DFT results

Crystal	Case	Theory	Remark	Result
O-precovered Mo(110) (10.7 O per nm²) with adsorbed CH	1.12 nm² cell	RPBE//rev-vdW-DF2	the same calculation in rev-vdW-DF2 missed its lab check on clean surfaces; the layer has a lower arrangement that the search missed	formation energy (against CH4(g) and H2(g)) 1.08 eV; change in adsorption energy from the clean surface (positive if weaker) 0.54 eV
amorphous mixed oxide of indium, gallium and zinc in the atomic proportions 1:1:2	O atom (bonded to 1 In and 2 Ga; 3.05 Å from the defect) at an O vacancy holding one H (charge +1; as H on metal; the missing O was bonded to 1 In, 1 Ga and 2 Zn; nearest metals In at 2.0 Å, Zn at 2.3 Å, Zn at 2.4 Å, Ga at 2.7 Å and Zn at 3.5 Å)	r²SCAN	such values missed their lab check; a learned potential made the glass; includes a lasting rearrangement of the glass	quadrupole coupling C_Q of ¹⁷O 5.73 MHz; field-gradient asymmetry η 0.54
amorphous oxide of In and Zn in the atomic ratio 1:1	In atom (bonded to 5 O; to 6 O without the defect; 2.20 Å from the defect) at an O vacancy (charge 0; the missing O was bonded to 2 In and 1 Zn; nearest metals In at 1.7 Å, Zn at 2.0 Å, In at 2.2 Å, In at 3.1 Å and Zn at 3.8 Å)	HSE06 on r2SCAN geometries	such values missed their lab check, which had only other elements; a learned potential made the glass	quadrupole coupling C_Q of ¹¹⁵In 272 MHz
single Mo adatom on Cu(100) with 0.25 ML Zn substituted into the top layer	-	transition-state theory on r2SCAN+rVV10	not checked against measurements; the added element's arrangement is assumed; the prefactor is assumed, and may be tenfold off	rate per path of exchange with a surface atom (25 °C) 0.76 s⁻¹; rate per path of exchange with a surface atom (100 °C) 250 s⁻¹; rate per path of exchange with a surface atom (250 °C) 190000 s⁻¹; rate per path of exchange with a surface atom (400 °C) 7.3e+06 s⁻¹
interstitial Cl in amorphous In-Ga oxide (In:Ga = 2:1)	at a site where it rests at charge -1 as a chloride ion, with Cl bonded to In at 2.44 Å, In at 2.74 Å, Fermi level at the conduction band minimum, against ½Cl2	r²SCAN	a learned potential made the glass; not checked against measurements; one site in one model; includes a lasting rearrangement of the glass	formation energy (charge -1) -0.70 eV
a-SiO2 with 4.1 surface OH sites per nm²	loss peak (mostly the O-H stretch of weakly hydrogen-bonded OH bonded to Si; the lower in wavenumber of 2 such) in the infrared difference spectrum (after less before, reacting groups only, field normal to the surface, 20 cm-1 line width) of the step O-H* + O-MoCl4* → (O)2MoCl3* + HCl (earlier: MoCl5 binds at O-H and loses Cl as HCl), 1.5 nm² cell	r2SCAN+rVV10	such values missed their lab check in r2SCAN+rVV10; one small patch, and a learned potential made the glass; the product may have lower forms	harmonic wavenumber 3585 cm-1
organosilicate glass (SiCOH) with two methyl groups to three Si (modelled as Si27C18O45H54)	one HF molecule, at one cell's bottleneck, centred 1.49 Å from the nearest atom of the undisturbed glass, closest contact H to O 1.56 Å	PBE0-D3(BJ) on r2SCAN+rVV10 geometries	not checked against measurements; the glass is a bond-switching model; what the saddle joins is unconfirmed; a lower path may be missing; the top is approximate, as no saddle converged	barrier to permeation (highest point of the easiest path through the glass, relative to the free gas) 0.02 eV; barrier to diffusion (highest point of the easiest path through the glass, relative to the lowest site) 0.48 eV
the gas-phase reaction MoO2Br2 + cyclo[OSiH2OSiH2OSiH2] → MoO2(OSiH2OSiH2OSiH2Br)Br	second reactant: a molecular model of a siloxane ring of three Si; surface modeled: silica	PW6B95-D3(BJ)//ωB97X-D3(BJ)	not checked against measurements	activation enthalpy at 298 K (from separated reactants, singlet path) 82.0 kJ/mol